First-principles data

formula; system; method; remark; Al(film)–Ir(electrode) contacts per unit interface area [per nm²]; minimum distance between Al in the film and Ir in the electrode [Å]; ⟨d⟩ of Al(film)–Ir(electrode) contacts [Å]
shorted MIM capacitor with a wurtzite AlN(0001) dielectric and Ir(111) electrodes; 8 cation planes thick, fcc Ir strained to fit the film, abrupt single-domain model, at the interface that the polarization points toward; r²SCAN+rVV10; not checked against measurements; 28.0; 2.52; 2.82